Calculated properties

rev-vdW-DF2 run on transition state for diffusion of O into the Si-terminated hexagonal MoSi2(10-11) surface, 1.4 O/nm², most stable subsurface site at depth ≤ 2.15 Å ↔ most stable site at depth 2.15–4.3 Å finished: lower frequency of the two O modes orthogonal to the reaction coordinate in a rigid host = 270 cm^-1, higher of the two O vibrational frequencies perpendicular to the path (host atoms fixed) = 759 cm^-1
rev-vdW-DF2 run on the transition state for diffusion of O into the Si/Ti-terminated Ti5Si3(0001) surface, the most weakly bound atom of an adsorbed layer of 4.2 O atoms/nm² (2 per cell), with the others left on the surface, between its most stable site up to 2.15 Å deep and that 2.15 to 4.3 Å deep finished: lower frequency of the two O modes orthogonal to the reaction coordinate in a rigid host = 509 cm^-1, higher of the two O vibrational frequencies perpendicular to the path (host atoms fixed) = 517 cm^-1
rev-vdW-DF2 run on O adatom on the mixed Co/Si-terminated CoSi(100) surface, weakest-bound of 4 O_ads per cell (5.1 nm⁻²), lowest-energy site, the rest coadsorbed finished: lowest of three vibrational eigenfrequencies with only the O atom free to move = 232 cm^-1, vibrational wavenumber of O in the frozen host (intermediate mode of three) = 470 cm^-1, O vibrational frequency (highest of three modes, frozen lattice) = 668 cm^-1